Computed values

## hydroxylated monoclinic HfO2(-111), with 2.3 terminal OH and 2.3 bridging OH per nm², Ta atom (in C6H19N3OTa; bonded to O and 3 N, and to 2 O of the surface) of the adsorbed product of the step O-Ta(NMe2)4* + H2O → O-Ta(NMe2)3(OH)* + HNMe2 (earlier: Ta(NMe2)5 binds at O-H and loses NMe2 as HNMe2), coverage 0.76 per nm²
HSE06 ΔSCF on r2SCAN+rVV10 geometries results
remark: its lab check passed, but had no case like this; its calibration, in a metal, may not carry over; the product may have lower forms; less sure for a transition metal in a compound
Ta 4f7/2 binding energy (referenced to the vacuum level of the adsorbate-free surface, calibrated to one measured line): 30.64 eV